DFT results

With r²SCAN+rVV10, we obtain for Sn2Cs2O3 [Pm-3m] an electron density-of-states effective mass of 7.05 m_0, an electron effective mass in the lightest direction of 1.21 m_0, a heaviest principal electron mass of 1.21 m_0, an energy separation to the next conduction band at the CBM of 0.63 eV, a valence-band DOS effective mass of 0.60 m_0 and an effective hole mass m_h* along the direction of smallest mass of 0.65 m_0.
With r²SCAN+rVV10, we obtain for NbS2Cl2 [C2/m] an electron density-of-states effective mass of 2.94 m_0, an electron effective mass in the lightest direction of 1.30 m_0, a heaviest principal electron mass of 3.09 m_0, an energy separation to the next conduction band at the CBM of 0.65 eV, a valence-band DOS effective mass of 4.06 m_0 and an effective hole mass m_h* along the direction of smallest mass of 1.00 m_0.
With r²SCAN+D4, we obtain for NbSeBr [C2/m] an electron density-of-states effective mass of 3.15 m_0, a smallest vertical gap to the next band up among states near the conduction band edge of 0.40 eV, an electron effective mass in the lightest direction of 0.52 m_0, a heaviest principal electron mass of 13.42 m_0, an energy separation to the next conduction band at the CBM of 0.67 eV and a valence-band DOS effective mass of 3.16 m_0.
With r²SCAN+rVV10, we obtain for Cd2CuI5 [P21/m] an electron density-of-states effective mass of 2.75 m_0, an electron effective mass in the lightest direction of 0.46 m_0, a heaviest principal electron mass of 2.09 m_0, an energy separation to the next conduction band at the CBM of 0.43 eV, a valence-band DOS effective mass of 2.91 m_0 and an effective hole mass m_h* along the direction of smallest mass of 0.49 m_0.
With r²SCAN+rVV10, we obtain for ZnIn2S4 [P63mc] an electron density-of-states effective mass of 0.17 m_0, an electron effective mass in the lightest direction of 0.17 m_0, a heaviest principal electron mass of 0.19 m_0, an energy separation to the next conduction band at the CBM of 0.58 eV, a valence-band DOS effective mass of 2.38 m_0 and an effective hole mass m_h* along the direction of smallest mass of 0.54 m_0.
Calculations on GeTe3I2 [P-3m1] with r²SCAN+D4 yield an electron density-of-states effective mass of 0.29 m_0, a smallest vertical gap to the next band up among states near the conduction band edge of 0.33 eV, an electron effective mass in the lightest direction of 0.14 m_0, a heaviest principal electron mass of 1.69 m_0, an energy separation to the next conduction band at the CBM of 0.44 eV and a valence-band DOS effective mass of 5.24 m_0.
With r²SCAN+rVV10, we obtain for InHg2Se3I [P21] an electron density-of-states effective mass of 0.13 m_0, an electron effective mass in the lightest direction of 0.13 m_0, a heaviest principal electron mass of 0.16 m_0, an energy separation to the next conduction band at the CBM of 1.77 eV, a valence-band DOS effective mass of 1.19 m_0 and an effective hole mass m_h* along the direction of smallest mass of 0.62 m_0.
With r2SCAN, we obtain for Zn2AsPSe6 [P31m] an electron density-of-states effective mass of 0.63 m_0, an electron effective mass in the lightest direction of 0.34 m_0, a heaviest principal electron mass of 0.64 m_0, an energy separation to the next conduction band at the CBM of 0.80 eV, a valence-band DOS effective mass of 1.02 m_0 and an effective hole mass m_h* along the direction of smallest mass of 0.44 m_0.